1. Ge(111) with a single hydrogen atom chemisorbed on each first-layer germanium atom, etch step (*Ge)3GeH + HF(g) + HF(g) → (*Ge)3GeF + HF(g) + H2(g) (HF replacing H, with a second HF as the proton's relay), 1.25 nm² cell: r²SCAN+rVV10 (remark: this method missed its lab check on barriers) activation barrier relative to the adsorbed reactants 1.19 eV, E_TS (relative to separated reactants) 0.62 eV, reverse barrier height measured from the adsorbed product state 1.52 eV
2. clean silicon (001) surface with a 2×1 reconstruction, reaction SiH2Cl2(g) → SiHCl2* + H* (dissociative adsorption) at neighbouring atoms of two dimers in one row (bare Ge and bare Ge), 2.36 nm² cell: r²SCAN+rVV10 (remark: this method missed its lab check on barriers; a state with two lone dangling bonds may have a lower, spin-polarized form) activation barrier relative to the adsorbed state 0.43 eV, TS energy vs. separated reactants -0.01 eV, ΔE‡_rev 1.67 eV, E_a,overall (largest energy increase from any state to a later one) 0.43 eV